[rev-vdW-DF2] RuCp2 adsorbed on Ru(0001) precovered with 7.5 CO per nm², 1.59 nm² cell (remark: this method missed its lab check on clean surfaces): adsorption energy E_ads (negative = bound) = -1.55 eV, change in adsorption energy relative to the clean surface (positive = weaker binding) = -0.43 eV
[r²SCAN ΔSCF on r²SCAN+rVV10 geometries] hydroxyl-covered monoclinic ZrO2(001) with a bridging OH density of 7.5 × 10¹⁴ cm⁻², C atom (in C9H17N2Zr; bonded to H, 2 C and Zr; one of 5 alike) of the adsorbed product of the step O-H* + ZrCp(NMe2)3 → O-Zr(C5H5)(NMe2)2* + HNMe2, coverage 0.93 per nm² (remark: not checked against measurements; the product may have lower forms): ΔE_B(C 1s) relative to C(H, 2 C, Zr) in gaseous ZrCp(NMe2)3 = -0.35 eV, initial-state part of the C 1s shift (relative to C bonded to H, 2 C and Zr in gaseous ZrCp(NMe2)3) = 0.57 eV, final-state (screening) part of the C 1s shift (relative to C bonded to H, 2 C and Zr in gaseous ZrCp(NMe2)3) = -0.92 eV
[rev-vdW-DF2] α-cristobalite SiO2(101) surface with 4.9 single silanol groups per nm², band of the bend of OH bonded to Si (mixed with the Si-O stretch of OH bonded to Si; the higher in wavenumber of 2 such; one mode per cell) at the reacting site before the step O-HfCl3* + NH3 → O-HfCl2(NH2)* + HCl (earlier: HfCl4 binds at O-H and loses Cl as HCl), 1.6 nm² cell (remark: such values missed their lab check in r2SCAN+rVV10): band position (harmonic approximation) = 895 1/cm
[r²SCAN ΔSCF] baddeleyite-type HfO2, S–Zr complex (S(O)–Zr(Hf)), charge +2, on the O site with 3 Hf at 2.04 to 2.14 Å, atom: O with 1 S at 1.71 Å, 2 Hf at 2.15 to 2.24 Å and 1 Zr at 2.28 Å, 1.7 Å from the defect (remark: such values missed their lab check): O 1s core-level shift relative to the same site in the perfect crystal = 2.55 eV, O 1s core-level shift with respect to the site-averaged pristine bulk value = 2.30 eV, initial-state contribution to the O 1s core-level shift relative to the same site in the perfect crystal = 2.75 eV, screening contribution to the O 1s binding-energy shift with respect to the corresponding site in the pristine crystal = -0.20 eV
[HSE06 on r²SCAN geometries] amorphous In-Zn-O with In:Zn = 1:5, In atom (bonded to 5 O at 2.09 to 2.25 Å), defect-free, quenched sample 3 (remark: such values missed their lab check, which had only other elements; a learned potential made the glass; the sign means little, as η is near 1): quadrupole coupling constant C_Q of ¹¹⁵In = 259 MHz
[HSE06 on r²SCAN geometries] added Rh atom in a-Y2Si2O7, charge 0, mean over cells' lowest sites (remark: not checked against measurements; a learned potential made the glass): solution energy relative to an isolated Rh atom = -1.58 eV
[r²SCAN] amorphous In-Ga-O with In:Ga = 1:5, Ga atom (neighbours O at 1.89, 1.90 and 1.92 Å; H at 1.54 Å; nearest metal Ga at 3.10 Å; 1.54 Å from the defect) at interstitial H (charge -1; as H on metal; nearest metals Ga at 1.5 Å, In at 2.5 Å, Ga at 2.8 Å, Ga at 2.9 Å and Ga at 3.2 Å) (remark: such values missed their lab check; a learned potential made the glass; usually not the lowest form at this charge; the sign means little, as η is near 1): ⁷¹Ga QCC (C_Q) = 35.1 MHz, asymmetry parameter η of the electric field gradient tensor = 0.89
[ωB97M-V/SMD//B3LYP-D4 with no outer waters] aqueous-phase [Sb(C6H5O7)(OH)3]−, octahedral, singlet, ligand bound by 1 alcohol O and 2 carboxyl O, protonated at carboxyl O; ligand, in any protonation state: citrate: Sb–O(ligand alcohol) Wiberg bond index = 0.56, Wiberg bond order, Sb–carboxyl O (minimum) = 0.39, WBI_max for Sb–O(carboxyl) = 0.43, WBI_min(Sb–OH) = 0.63, largest Wiberg index between antimony and any coordinated OH⁻ = 0.64
[r²SCAN] AuAl2 [Fm-3m], Ga diffusing by the vacancy mechanism, on Al's site, paired with a vacancy of Al (remark: not checked against measurements): impurity–vacancy binding energy (positive if attractive) = 0.09 eV
[transition-state theory on RPBE//r²SCAN+rVV10] (100)-oriented Si0.5Ge0.5 with every surface dimer passivated as Si–OH and Ge–H, on alternate sides of the dimer row, etch step (*Ge)2(*GeH)Si(OH) + HF(g) → (*Ge)(*GeH)SiF(OH) + *GeH (HF breaking the Si-Ge back bond), at the Si that starts bonded to O at 1.66, Ge at 2.38, Ge at 2.39 and Ge at 2.46 Å, whose 2.38 Å bond breaks, 1.22 nm² cell (remark: r2SCAN+rVV10 missed its lab check on barriers; one random arrangement of the alloy): log10 reaction rate (s⁻¹ per free site, from gas, 1 Torr, 25 °C) = -19.6, log10 reaction rate (s⁻¹ per free site, from gas, 1 Torr, 250 °C) = -10.1, log10 reaction rate (s⁻¹ per free site, from gas, 1 Torr, 600 °C) = -4.9, log₁₀[k(25 °C)/s⁻¹] for reaction from the adsorbed complex = -14.3, log₁₀[k(250 °C)/s⁻¹] for reaction from the adsorbed complex = -2.6, log₁₀[k(600 °C)/s⁻¹] for reaction from the adsorbed complex = 3.6
[DD-PBE0 on HSE06 geometries] alpha-Al2O3, Cr-for-Al substitution (Cr(Al)), charge -2, spin 5/2, about C3 symmetry, nucleus: Al with 6 O at 1.80 to 2.10 Å, 2.87 Å from the atom with the most spin, mean of 3 alike (remark: the isotropic part lacks core polarization): ²⁷Al isotropic hyperfine coupling constant = 0.21 MHz, ²⁷Al anisotropic hyperfine constant b (A∥ = a + 2b) = 0.78 MHz
[PBEsol ΔSCF on r²SCAN+rVV10 geometries] bare W(110) slab, C atom (in C8H13Pt; bonded to H, 2 C and Pt) of reacted Pt(MeCp)Me3 (split into C8H13Pt (on W) and CH3 (on W)), coverage 0.88 per nm² (remark: not checked against measurements; other products may be lower): core-level C 1s binding-energy shift (relative to C bonded to H, 2 C and Pt in gaseous Pt(MeCp)Me3, C-C 1.43 Å, C-Pt 2.33 Å, after adding the adsorbate-free surface's work function) = -0.73 eV